Simulation summary

| Crystal | Space group | Theory | V/N [Å3/atom] |
|---|---|---|---|
| InTiMoO6 | P42nm | r2SCAN+U | 11.5 |